Computed values

According to r2SCAN, La5Ir2Ag (No. 140) has a net spin moment (with spin-orbit coupling) of 0.73 μB per formula unit.
At the r2SCAN+rVV10 shifted to the HSE06 gap level, As2S3O12 (No. 14) shows a refractive index at 589 nm (along b) of 1.72, a refractive index at 589 nm (at 25° from c) of 1.73 and a refractive index at 589 nm (at 25° from a) of 1.74.
At the r2SCAN+rVV10 level, ZnBeI4 (No. 23) shows an energy above hull of 26 meV/atom, a cohesive energy of 2.53 eV/atom, a density of 4.47 g/cm³ and a formation energy with spin-orbit coupling of -0.617 eV/atom.
According to r2SCAN, Sr2Ni2Cu15 (No. 166) has an absorption of a small sphere in water (400 to 700 nm) of 20 μm²/μm³ and an absorption of a small sphere in water (700 to 1350 nm) of 4.4 μm²/μm³.
At the r2SCAN level, LiNiZnGa (No. 216) shows a volume of 12.3 Å³/atom.
According to r2SCAN, Sc2CrInC (P4/mmm) has a reflectance (450 nm) of 45 %, a reflectance (550 nm) of 44 %, a reflectance (633 nm) of 43 % and a reflectance (650 nm) of 43 %.
According to r2SCAN, TiOs3Be8 (No. 156) has a permittivity at 633 nm (ε1) of 5.2 and a permittivity at 633 nm (ε2) of 25.
According to r2SCAN+U, ZnMnO2 (No. 33) has a distance to the next valence band of its spin of 0.00 eV.
According to HSE06, CrSnSe4 (No. 12) has a calculated band gap of 0.00 eV.
At the r2SCAN level, La2PtO4 (No. 64) shows a hole mass (along c) of 1.1 m_e, a hole mass (along b) of 1.1 m_e and a hole mass (along a) of 48 m_e.
At the r2SCAN level, Pd2Pt4In2B (I4/mmm) shows a nearest neighbours (Pt–B) of 2.08 Å, a nearest neighbours (Pd–B) of 2.14 Å and a nearest neighbours (Pd–In) of 2.87 Å.
At the r2SCAN level, Ta6NbMo (Cmmm) shows a shear modulus of 60.6 GPa, a Young's modulus of 165 GPa, a Poisson ratio of 0.37, a density of 14.9 g/cm³, a hydrostatic bulk modulus of 205 GPa and a universal anisotropy index of 0.02.
According to r2SCAN, CrNi2Pt (No. 119) has a colour CIELAB (L*) of 83, a colour CIELAB (a*) of 0.00, a colour CIELAB (b*) of -1 and a colour CIELAB (C*) of 1.
At the HSE06 level, TiFeIr6 (No. 123) shows a calculated band gap of 0.00 eV.
According to r2SCAN, ordered Hf0.5Ti1.5Fe (No. 123) has a formation energy of -0.09 eV/atom.
At the r2SCAN level, BaAg2Au3 (No. 63) shows a nearest neighbours (Ag–Au) of 2.77 Å, a nearest neighbours (Au–Au) of 2.80 Å and a nearest neighbours (Ba–Au) of 3.40 Å.